{"formula": "InAlGa2Y2N6", "sg": "P1", "xc": "LAK", "remark": "doubtful: it includes the strain energy of another functional's geometry", "energy of mixing from YGaAlN3 and YGaInN3 in the Cm structure [meV/atom]": -8.000}